Computed values

reaction Hf(cyclo[CCHCHCHCH])Cp(NH)* → HfCp(NH)* + cyclo[CCHCHCHCH]* on Hf/N-terminated HfN(100) / harmonic transition-state theory on r2SCAN+rVV10//rev-vdW-DF2 (remark: the same calculation in rev-vdW-DF2 missed its lab check on barriers) / log10 of the forward rate constant in s⁻¹ at 200 °C: -0.7 / log10 of the forward rate constant in s⁻¹ at 300 °C: 1.6 / log10 of the forward rate constant in s⁻¹ at 400 °C: 3.2 / log10 kb (s⁻¹ per site, unit coverages) at 300 °C: 8.8
cubic ordered Ga0.875Al0.125As in No. 216, aluminum-site lithium (Li_Al), an ordered alloy / HSE06 / distance between Li and its nearest neighbor As in the -1 charge state: 2.40 Å / Li dopant offset from the lattice site at q = -1: 0.08 Å